[SevenNet-l3i5 (machine-learned potential)] CGa2O in No. 160: bulk elastic modulus = 131 GPa
[PBE+D3(BJ)] O6Sn5Zn in No. 25: bulk elastic modulus = 37 GPa
[PBE+D3(BJ)] AlGaIn2Sb4 in No. 82: bulk elastic modulus = 47 GPa
[EAM (force field)] Co2CuNi in No. 25: bulk elastic modulus = 165 GPa
[PET-OMat-S (machine-learned potential)] AsIn4PSb2 in No. 6: bulk elastic modulus = 44 GPa
[PET-OMat-S (machine-learned potential)] GeS2Se2Sn in No. 5: bulk elastic modulus = 20 GPa
[MACE-MPA-0+D3(BJ) (machine-learned potential)] GeHfO8Si2 in No. 2: bulk elastic modulus = 253 GPa
[MACE-MPA-0 (machine-learned potential)] Y3Ni2PdAl3 in P-6: bulk elastic modulus = 79 GPa
[PET-OMAD-S (machine-learned potential)] ZrAsPS6 in Pm: bulk elastic modulus = 18 GPa
[SevenNet-0 (machine-learned potential)] HfN3TiZr in No. 44: bulk elastic modulus = 285 GPa
[MACE-MPA-0 (machine-learned potential)] Cd5S2Se2Te in No. 119: bulk elastic modulus = 43 GPa
[PET-OMAD-S (machine-learned potential)] AlGa3N10Sc6 in No. 38: bulk elastic modulus = 211 GPa
[PET-MAD-S 1.6 (machine-learned potential)] ordered Cd0.75Hg0.25Te in No. 215: bulk elastic modulus = 38 GPa
[EAM (force field)] Al3CuNi in No. 156: bulk elastic modulus = 88 GPa
[GGA-PBE] Ba2NbO6Ru in No. 225: bulk elastic modulus = 165 GPa
[GGA-PBE] Ta3NbC4 in P4/mmm: bulk elastic modulus = 321 GPa
[rigid-ion Morse (force field)] Ba2CaO12SrTi4 in No. 44 (remark: doubtful): bulk elastic modulus = 167 GPa
[MACE-MPA-0 (machine-learned potential)] RuIr3O8 in Cmmm: bulk elastic modulus = 256 GPa
[GGA-PBEsol] rosiaite (O6PbSb2): bulk elastic modulus = 102 GPa
[SevenNet-0 (machine-learned potential)] Al5Co4Nb3 in No. 6: bulk elastic modulus = 161 GPa
[GGA-PBEsol] AsBGaSb in No. 160: bulk elastic modulus = 84 GPa
[GGA-PBE] Sc3CuS3Te2 in P-62m: bulk elastic modulus = 41 GPa
[PET-OMAD-S (machine-learned potential)] ordered Ta0.5Nb0.5N in No. 7: bulk elastic modulus = 306 GPa
[MACE-MPA-0 (machine-learned potential)] MoO9ReW in No. 156: bulk elastic modulus = 162 GPa